DFT results

amorphous InZnO_x (In/Zn = 2/1), In atom (bonded to 6 O; 2.95 Å from the defect) at an O vacancy holding one H (charge +1; as H on metal; the missing O was bonded to 4 In; nearest metals In at 1.9 Å, In at 2.1 Å, In at 2.4 Å, In at 2.6 Å and In at 3.3 Å)
functional: r²SCAN
remark: not checked against measurements; a learned potential made the glass; without the cell's charged background, about 0.2 eV higher per unit of positive charge; with the core hole its sign may differ
initial-state In 1s binding-energy shift (relative to its element's mean in the defect-free film): 0.26 eV
initial-state In 1s binding-energy shift (relative to the same atom without the defect): 0.04 eV